Calculated properties

Sc4Bi3Te (space group Cmmm) by r²SCAN+rVV10 => lattice vibrational free energy at 50 K 24 meV atom⁻¹, lattice vibrational free energy at 100 K 18 meV atom⁻¹, lattice vibrational free energy at 200 K -7 meV atom⁻¹, lattice vibrational free energy at 298 K -43 meV atom⁻¹, lattice vibrational free energy at 600 K -196 meV atom⁻¹, lattice vibrational free energy at 1000 K -460 meV atom⁻¹
Li2B4O7 (space group I41cd) by r2SCAN meta-GGA => maximum longitudinal piezoelectric stress coefficient 0.80 C m⁻², piezoelectric coefficient d33 maximized over crystal orientation 20.4 pC/N, largest piezoelectric shear constant d 16.2 pC/N, magnitude of the piezoelectric charge constant under hydrostatic pressure 16.3 pC/N, maximum longitudinal piezoelectric voltage coefficient g33* 300 mV m/N, highest thickness coupling coefficient k_t² 21.6 %
ZnCr5S8 (space group I-4m2), temperature: 600 K by r2SCAN meta-GGA => median mean free path (MFP) of heat-conducting phonons 49 nm, median phonon group velocity (heat-carrying modes) 3.2 km/s, median heat-carrier lifetime 13 ps
Zn2NBr (space group Pna21), holes by r²SCAN + SOC => Seebeck coefficient at 900 K and a carrier concentration of 1e+18 cm⁻³ 800 uV/K, Seebeck coefficient at 900 K and a carrier concentration of 1e+19 cm⁻³ 601 uV/K, Seebeck coefficient at 900 K and a carrier concentration of 1e+20 cm⁻³ 403 uV/K, Seebeck coefficient at 900 K and a carrier concentration of 1e+21 cm⁻³ 209 uV/K
WOCl4 (space group I4) by r²SCAN+rVV10 => constant-volume specific heat (Cv, 298 K) 0.380 J g⁻¹ K⁻¹
TiSnO4 (space group I41md) by r2SCAN meta-GGA => hole Fröhlich polaron binding energy 231 meV, electron Fröhlich polaron binding energy 191 meV
BaMnO(BO3) (space group Pnma) by r²SCAN+U (remark: without LO-TO splitting) => ω_max(Γ) 1311 1/cm
BaNpO4(OH)·H2O (space group P-1) by r2SCAN meta-GGA => square root of the a-axis mean-square displacement of O at 298 K 0.128 Å, square root of the b-axis mean-square displacement of O at 298 K 0.128 Å, u_rms of O along c at 298 K 0.126 Å, square root of the a-axis mean-square displacement of H at 298 K 0.223 Å, square root of the b-axis mean-square displacement of H at 298 K 0.192 Å, u_rms of H along c at 298 K 0.201 Å